{"compound": "ScZn3GaS6", "space_group": "R3m", "method": "MACE-MPA-0 (machine-learned potential)", "modulus of rigidity (Hill average) [GPa]": 26.19, "E_VRH [GPa]": 68.82, "c11 [GPa]": 102.5, "c12 [GPa]": 45.02, "c13 [GPa]": 40.11, "c33 [GPa]": 99.74}
{"compound": "CaZn2Ge2", "space_group": "C2/m, #12", "method": "MACE-MPA-0 (machine-learned potential)", "remark": "doubtful", "modulus of rigidity (Hill average) [GPa]": 23.13, "E_VRH [GPa]": 61.38, "isotropic Poisson ratio (VRH)": 0.327, "longitudinal acoustic velocity (polycrystalline average) [km s⁻¹]": 4.101, "v_t (polycrystal) [km s⁻¹]": 2.079, "θ_D^el [K]": 257.2}
{"compound": "Sc3VO6", "space_group": "R3, #146", "method": "MACE-MPA-0 (machine-learned potential)", "modulus of rigidity (Hill average) [GPa]": 74.41, "E_VRH [GPa]": 194.9, "highest zone-center phonon frequency of the computed cell [cm^-1]": 605.3, "formation energy referenced to the R-3c phases of V2O3 and Sc2O3 [meV atom⁻¹]": 3.538, "isotropic Poisson ratio (VRH)": 0.310, "longitudinal acoustic velocity (polycrystalline average) [km s⁻¹]": 8.195}
{"compound": "gold(III) phosphate", "space_group": "I-4, #82", "method": "GGA-PBEsol", "modulus of rigidity (Hill average) [GPa]": 44.96, "E_VRH [GPa]": 108.2, "c11 [GPa]": 237.9, "c12 [GPa]": -52.86, "c13 [GPa]": 39.95}
{"compound": "Cs5RbCl2Br4", "space_group": "C2/m, #12", "method": "GGA-PBEsol", "modulus of rigidity (Hill average) [GPa]": 6.11, "E_VRH [GPa]": 15.90, "highest zone-center phonon frequency of the computed cell [cm^-1]": 117.1, "formation energy referenced to the Immm phases of Cs3ClBr2 and Rb3ClBr2 [meV atom⁻¹]": 2.823, "isotropic Poisson ratio (VRH)": 0.300, "longitudinal acoustic velocity (polycrystalline average) [km s⁻¹]": 2.436}
{"compound": "half-Heusler yttrium platinum antimonide", "method": "GGA-PBEsol", "modulus of rigidity (Hill average) [GPa]": 53.12, "E_VRH [GPa]": 137.3, "c11 [GPa]": 179.6, "c12 [GPa]": 75.66, "c44 [GPa]": 53.89, "highest zone-center phonon frequency of the computed cell [cm^-1]": 205.7}
{"compound": "GaInSe2", "space_group": "R3m", "method": "PET-MAD-S 1.6 (machine-learned potential)", "modulus of rigidity (Hill average) [GPa]": 15.87, "E_VRH [GPa]": 40.05, "c11 [GPa]": 69.80, "c12 [GPa]": 30.03, "c13 [GPa]": 9.46, "c33 [GPa]": 36.51}
{"compound": "CaSnSeTe", "space_group": "Pmm2, #25", "method": "GGA-PBEsol", "modulus of rigidity (Hill average) [GPa]": 21.42, "E_VRH [GPa]": 54.69, "isotropic Poisson ratio (VRH)": 0.277, "longitudinal acoustic velocity (polycrystalline average) [km s⁻¹]": 3.643, "v_t (polycrystal) [km s⁻¹]": 2.024, "θ_D^el [K]": 218.4}
{"compound": "Cd4HgS4Te", "space_group": "Imm2, #44", "method": "Stillinger-Weber (force field)", "modulus of rigidity (Hill average) [GPa]": 31.10, "E_VRH [GPa]": 79.20, "isotropic Poisson ratio (VRH)": 0.274, "longitudinal acoustic velocity (polycrystalline average) [km s⁻¹]": 4.194, "v_t (polycrystal) [km s⁻¹]": 2.341, "θ_D^el [K]": 260.2}
{"compound": "ZnLi2SiS4", "space_group": "Pmn21", "method": "SevenNet-l3i5 (machine-learned potential)", "modulus of rigidity (Hill average) [GPa]": 18.57, "E_VRH [GPa]": 48.71, "isotropic Poisson ratio (VRH)": 0.311, "longitudinal acoustic velocity (polycrystalline average) [km s⁻¹]": 5.239, "v_t (polycrystal) [km s⁻¹]": 2.741, "θ_D^el [K]": 337.5}
{"compound": "TiZn2Ge", "space_group": "P4/mmm, #123", "method": "PET-MAD-S 1.6 (machine-learned potential)", "modulus of rigidity (Hill average) [GPa]": 55.15, "E_VRH [GPa]": 140.8, "c11 [GPa]": 193.5, "c12 [GPa]": 70.71, "c13 [GPa]": 69.56, "c33 [GPa]": 146.8}
{"compound": "Rh5Zn", "space_group": "Cmmm, #65", "method": "PET-OMAD-S (machine-learned potential)", "modulus of rigidity (Hill average) [GPa]": 124.9, "E_VRH [GPa]": 318.9, "isotropic Poisson ratio (VRH)": 0.277, "longitudinal acoustic velocity (polycrystalline average) [km s⁻¹]": 5.823, "v_t (polycrystal) [km s⁻¹]": 3.236, "θ_D^el [K]": 451.1}